Simulation summary

bare Co(0001), surface Co atom (bonded to 9 Co, and to 2 C and Co of the adsorbate; 0.3 Å above the adsorbate-free surface's top heavy atom) beside reacted CoCp2 (split into C10H8Co (on Co) and 2 × H (on Co)), coverage 1.19 per nm² | r2SCAN ΔSCF on r2SCAN+rVV10 geometries (remark: its lab check passed, but had no case like this; other products may be lower; about the mean of a spin-split line) | E_B(Co 2p3/2) − E_B(substrate Co 2p3/2): -0.20 eV | Co 2p3/2 core-level shift excluding final-state screening, relative to the same line of the substrate: -0.18 eV | final-state contribution to the Co 2p3/2 core-level shift relative to the substrate peak: -0.02 eV
clean CoSi2(111) with the surface stacking sequence Si/Co/Si, Co atom (in C4CoO4; bonded to 4 C, and to Si of the surface; Co-C 1.76 to 1.83 Å, Co-surface Si 2.46 Å) of reacted Co2(CO)8 (split into 2 × C4CoO4 (on Co and Si)), coverage = 0.91/nm2 | PBEsol ΔSCF on r2SCAN+rVV10 geometries (remark: not checked against measurements; other products may be lower; less sure for a transition metal in a compound) | vacuum-referenced Co 2p3/2 binding-energy shift (work function of the adsorbate-free surface added) vs. gas-phase Co2(CO)8 (Co bonded to 5 C and Co): -1.84 eV